First-principles data

In4 Pt2 Sr1 (Pnma) by DFT (r2SCAN) → plasma frequency 3.99 eV, rms band velocity at the Fermi level 5.84 ×10⁵ m/s, interconnect figure of merit ρλ 19.2 ×10⁻¹⁶ Ω m², smallest principal plasma frequency 2.39 eV, maximum plasma frequency 5.58 eV, resistivity–mean free path product along the best axis 10.5 ×10⁻¹⁶ Ω m²
Ir1 La1 Mn1 Si2 (I$\bar{4}$m2) by DFT (r2SCAN) → d$_{NN}$(Ir–Si) 2.45 Å, d$_{NN}$(Mn–Si) 2.45 Å, d$_{NN}$(La–Si) 3.17 Å
F8 Fr3 Po1 (I$\bar{4}$2m) by DFT (r2SCAN) → Curie-Weiss temperature θ$_{CW}$ 263 K
LaZrP2 (R-3m) by DFT (r2SCAN) → avg. Im ε$_{inter}$ for λ from 800 to 2500 nm 7.1
Ru6 Ti5 Zr1 (Immm), ruthenium-99 Mössbauer spectra by DFT (r2SCAN) → site-averaged isomer shift δ$_{IS}$ (rel. to Ru metal) 0.01 mm/s
C12H10CoN2O6 (C2/c) by r²SCAN+rVV10 → net magnetic moment μ 0.00 μ_B/atom
Ga1 Sn2 Ti6 (P$\bar{6}$2m) by DFT (r2SCAN) → V$_{zz}$(Ga) -3.09 ×10²¹ V/m², electric field gradient asymmetry η at the gallium nucleus 0.08, magnitude of the Ga quadrupole coupling constant 12.8 MHz, highest Ga NQR frequency 6.40 MHz, V$_{zz}$(Sn) 13.6 ×10²¹ V/m², electric field gradient asymmetry η at the tin nucleus 0.03
H1 O6 Sr1 Te1 V1 (P2$_{1}$/c) by DFT (r2SCAN) → elastic stiffness C44 25.8 GPa, elastic stiffness C55 24.6 GPa, elastic stiffness C66 24.1 GPa, elastic stiffness C15 -2.0 GPa, elastic stiffness C25 5.6 GPa, elastic stiffness C35 -2.3 GPa
Fe1 O6 Pd1 Sb1 (P$\bar{3}$1c) by r²SCAN+U → net magnetic moment μ 0.00 μ_B/atom
Cs2 F3 Mn1 O4 S1 (P2$_{1}$/c) by r²SCAN+U → formation energy relative to the convex hull 0.0 meV per atom, density ρ 3.94 g/cm³
Au6 Ca1 In5 (C2/m) by DFT (r2SCAN) → plasma frequency 5.26 eV, rms band velocity at the Fermi level 7.67 ×10⁵ m/s, interconnect figure of merit ρλ 14.9 ×10⁻¹⁶ Ω m², smallest principal plasma frequency 3.88 eV, maximum plasma frequency 5.99 eV, resistivity–mean free path product along the best axis 12.0 ×10⁻¹⁶ Ω m²
CoIrF6 (R-3) by r²SCAN+U → in-plane (ab) hole effective mass 14 m₀, m$_{h}$* along c 22 m₀
Ga2 Se5 Sn2 (Pna2$_{1}$) by r²SCAN+rVV10 → electron occupation of the 4s subshell per gallium atom 1.0, VBM-referenced center of mass of the occupied Ga 4s partial DOS -7.41 eV, electron occupation of the 4p subshell per gallium atom 1.8, electron occupation of the 5s subshell per tin atom 1.8, VBM-referenced center of mass of the occupied Sn 5s partial DOS -5.57 eV, electron occupation of the 5p subshell per tin atom 1.8
CaY5Ru4 (P4/mmm) by DFT (r2SCAN) → L* value 74, a* (CIELAB colour) 1, CIELAB b* (+ yellow, − blue) 10, C*$_{ab}$ 10
Cu4 Ni7 Zn1 (P$\bar{1}$) by DFT (r2SCAN) → elastic stiffness C44 66.1 GPa, elastic stiffness C55 65.1 GPa, elastic stiffness C66 90.9 GPa, elastic stiffness C14 1.5 GPa, elastic stiffness C15 36.1 GPa, elastic stiffness C16 -1.3 GPa
CaSi (Cmcm) by DFT (r2SCAN) → unscreened Drude plasma frequency ħω_p 2.57 eV, lowest of the three principal unscreened plasma energies 1.48 eV, lowest plasmon energy 13.86 eV, solar absorptivity of the opaque material 61 %, VLT (10 nm film) 34 %, hyperbolic spectral bandwidth Δ(ħω) 0.00 eV
Fe6AlGe (P4/mmm) by DFT (r2SCAN) → ρλ figure of merit along the worst transport axis 12.6 ×10⁻¹⁶ Ω m², current spin polarisation P 69 %
Na2Li2PtO4 (C2/m) by DFT (r2SCAN) → atomic volume 10.7 Å3/atom
Ag1 Ga2 Pt3 (P4/mmm) by DFT (r2SCAN) → density of states at the Fermi level with spin-orbit coupling 0.32 per eV per atom
Cu5 Ga2 Zn1 (I4/mmm) by DFT (r2SCAN) → interband ε$_{2}$ at 0.5 eV 64, interband ε$_{2}$ at 0.75 eV 30, interband ε$_{2}$ at 1 eV 15, interband ε$_{2}$ at 1.25 eV 12, interband ε$_{2}$ at 1.5 eV 11, interband ε$_{2}$ at 2 eV 17
As1 Li1 Mg1 (F$\bar{4}$3m) by DFT (r2SCAN) → energy spacing of the two uppermost valence bands 0.00 eV
Sc4Al3Si (Pmm2) by DFT (r2SCAN) → partial DOS of Sc 3d states at E$_{F}$ per eV and Sc atom 1.13, partial DOS of Al 3p states at E$_{F}$ per eV and Al atom 0.39, partial DOS of Si 3p states at E$_{F}$ per eV and Si atom 0.15
Cl2 H2 Hg1 S1 (Cmc2$_{1}$) by r²SCAN+rVV10 → atomic volume 18.8 Å3/atom
C2 N2 Ta1 Ti3 (R$\bar{3}$m) by DFT (r2SCAN) → density of states at the Fermi level with spin-orbit coupling 0.35 per eV per atom, atomization energy per atom with SOC 7.19 eV per atom
RbTlCoBr4 (P21/m) by r²SCAN+U+rVV10 → electron occupation of the 4p subshell per rubidium atom 6.0, VBM-referenced center of mass of the occupied Rb 4p partial DOS -9.36 eV, electron occupation of the 6s subshell per thallium atom 2.0, VBM-referenced center of mass of the occupied Tl 6s partial DOS -3.26 eV, electron occupation of the 6p subshell per thallium atom 0.8, electron occupation of the 3d subshell per cobalt atom 7.3
C2 In1 P1 Zr4 (P$\bar{6}$m2) by DFT (r2SCAN) → plasma frequency 3.76 eV, rms band velocity at the Fermi level 4.91 ×10⁵ m/s, interconnect figure of merit ρλ 17.9 ×10⁻¹⁶ Ω m², smallest principal plasma frequency 1.45 eV, maximum plasma frequency 4.49 eV, resistivity–mean free path product along the best axis 12.7 ×10⁻¹⁶ Ω m²
Hf2Zn2Sn (Cmmm) by DFT (r2SCAN) → elastic stiffness C11 207 GPa, elastic stiffness C12 66.3 GPa, elastic stiffness C13 90.5 GPa, elastic stiffness C22 221 GPa, elastic stiffness C23 78.8 GPa, elastic stiffness C33 178 GPa
C$_{8}$H$_{6}$N$_{4}$ (P$\bar{1}$) by r²SCAN+rVV10 → energy spacing of the two uppermost valence bands 0.01 eV
Cu1 La5 Ni4 O20 Sr5 (P1) by hybrid DFT (HSE06) → theoretical smallest direct gap 0.67 eV
Ag1 Pd3 Zn1 (C2/m) by DFT (r2SCAN) → compression modulus 152 GPa
Au2 Ba8 Pd1 Pt1 (P2/m) by DFT (r2SCAN) → elastic shear modulus 7.7 GPa, modulus of elasticity 20.4 GPa, Poisson's ratio 0.33, density ρ 5.31 g/cm³, incompressibility K 19.7 GPa, A^U 1.4
Ce1 Cu2 K1 P2 (P$\bar{3}$m1) by DFT (r2SCAN) → current spin polarisation P 44 %